DFT results

1. AuBrF6 (No. 4): r2SCAN+rVV10 distance to the next valence band 0.14 eV
2. BaCu2F8 (No. 5): r2SCAN meta-GGA distance to the next valence band 0.26 eV
3. Sr3As2F (No. 15): r2SCAN+rVV10 distance to the next valence band 0.00 eV
4. C21H14N2O3 (No. 4): r2SCAN+rVV10 distance to the next valence band 0.00 eV
5. AgPtScO4 (No. 74): r2SCAN meta-GGA distance to the next valence band 0.01 eV
6. Ba2HfSe2S2 (No. 139): r2SCAN+rVV10 distance to the next valence band 0.05 eV
7. ScAgPo2 (No. 164): r2SCAN+rVV10 distance to the next valence band 0.00 eV
8. CsMgAsO4 (No. 148): r2SCAN meta-GGA distance to the next valence band 0.00 eV
9. BaMg2CrN4 (No. 31): r2SCAN meta-GGA distance to the next valence band 0.04 eV
10. NaBi2SbO6 (No. 146): r2SCAN meta-GGA distance to the next valence band 0.21 eV
11. Cs3NdDy2Te6 (No. 12): r2SCAN+rVV10 distance to the next valence band 0.00 eV
12. Rb3SnBr6 (No. 148): r2SCAN+rVV10 distance to the next valence band 1.30 eV
13. Rb3Ho(PO4)2 (No. 164): r2SCAN meta-GGA distance to the next valence band 0.00 eV
14. Ba2PN3 (No. 63): r2SCAN meta-GGA distance to the next valence band 0.01 eV
15. RbSc(SeO3)2 (No. 186): r2SCAN meta-GGA distance to the next valence band 0.05 eV
16. Ag2AuGaF6 (No. 12): r2SCAN meta-GGA distance to the next valence band 0.09 eV